Computed values

| crystal | space group | method | volume per atom [Å³ per atom] |
|---|---|---|---|
| rhombohedral ZrTa₆ | R3̄ | PBEsol | 18.2 |